HSE06 hybrid DFT run on Si₃N₄ on the polar planes of GaN, N atom (bonded to 3 Si at 1.72 to 1.76 Å; 1.5 Å into the amorphous Si3N4 from the interface at the N face (000-1) of GaN) in a stack (remark: one small model of the interface) finished: intrinsic-atomic-orbital (IAO) charge of N (ground state) = -1.09 e